DFT results

[optB88-vdW//rev-vdW-DF2] Mo(CH3C(CH2)(CH3)N)((CH3)3CN) adsorbed on Mo(321) (remark: the same calculation in rev-vdW-DF2 missed its lab check): formation energy referenced to solid Mo and gas-phase CH4, NH3 and H2 = 1.71 eV
[HISS] interstitial O in amorphous In-Ga-Zn oxide (In:Ga:Zn = 1:3:2), at a site where it rests at charge 0 as a peroxide ion, with O bonded to Ga at 1.87 Å, Zn at 2.05 Å, and O bonded to Zn at 2.07 Å, In at 2.14 Å, Fermi level at the conduction band minimum, against ½O2 (remark: a learned potential made the glass; not checked against measurements, and a related check on crystals missed; a single hole may be bound too weakly; one site in one model; a lower form of another sort isn't counted): energy of formation for charge state -1 = 0.23 eV
[r²SCAN+rVV10//rev-vdW-DF2] HCOO adsorbed on the Ru(0001) surface (remark: the same calculation in rev-vdW-DF2 missed its lab check): formation energy (gas-phase references: H2O, CH4, H2) = 0.73 eV
[optB88-vdW//rev-vdW-DF2] Mo/N-terminated β-Mo2N(001) with adsorbed MoF (remark: the same calculation in rev-vdW-DF2 missed its lab check): formation energy E_f with respect to solid molybdenum and gaseous HF and H2 = -0.26 eV
[rev-vdW-DF2] Ir(C2H4) adsorbed on Ir(111) precovered with 3.9 I per nm², 1.03 nm² cell (remark: this method missed its lab check on clean surfaces): formation energy E_f with respect to solid iridium and gaseous CH4 and H2 = 2.17 eV, shift in adsorption energy vs. the clean surface (positive if weaker) = 0.06 eV
[HISS] O vacancy near an interface of the Hf0.5Zr0.5O2/SiO2/Si(001) stack, 2.8 Å into the amorphous Hf0.5Zr0.5O2 from interface 3, the second interface of SiO2 with Hf0.5Zr0.5O2, at a site bonded to 1 Hf + 3 Zr, Fermi level at the VBM of Si, against O2 molecules (remark: one site in one model; not checked against measurements): formation energy for a defect charge of +1 = 6.00 eV, formation energy for a defect charge of 0 = 6.49 eV
[HSE06 (relaxed in HSE06)] substitutional Cl at the O site in a-InGaZnO with In:Ga:Zn = 1:3:6, replacing O that was bonded to Zn at 1.93, 1.98, 2.00 and 2.11 Å, Fermi energy at the conduction band edge, with respect to ½Cl2 and ½O2 (remark: a learned potential made the glass; not checked against measurements; one site in one model): energy of formation for charge state +1 = 1.30 eV, energy of formation for charge state -1 = 3.17 eV
[rev-vdW-DF2] atomic H adsorbed on Si-terminated tetragonal MoSi2(112) precovered with 2.4 N(CH3)2 per nm², surface cell area 1.24 nm² (remark: this method missed its lab check on clean surfaces): E_form (ref. H2(g)) = -0.41 eV, shift in adsorption energy vs. the clean surface (positive if weaker) = 0.11 eV
[r²SCAN+rVV10//rev-vdW-DF2] CH2CCH adsorbed on Ni/Si-terminated NiSi(010) (axes b < a < c) (remark: the same calculation in rev-vdW-DF2 missed its lab check): reaction energy of formation from gaseous CH4 and gaseous H2 = 2.66 eV
[rev-vdW-DF2] Rh(C2H4)2Cp adsorbed on Rh(211) (remark: this method missed its lab check; some starts fell apart, so it may be short-lived): formation energy (against Rh(C2H4)2Cp(g)) = -2.97 eV, formation energy E_f with respect to solid rhodium and gaseous CH4 and H2 = 7.42 eV
[DFT (r2SCAN)] N_O defect in amorphous InGaZnO4 with a low mass density of 5.24 g cm⁻³, O site, original bond lengths 2.00 Å (Zn), 2.04 Å (In), 2.05 Å (In), Fermi energy at the CBM, relative to ½N2 and ½O2 (remark: a learned potential made the glass; not checked against measurements, and a related check on crystals missed; one site in one model): energy of formation for charge state +1 = 4.96 eV, energy of formation for charge state -1 = 3.92 eV
[optB88-vdW//rev-vdW-DF2] CHCHCCHCH adsorbed on Co/Si-terminated CoSi2(110) (remark: the same calculation in rev-vdW-DF2 missed its lab check): reaction energy of formation from gaseous CH4 and gaseous H2 = 4.50 eV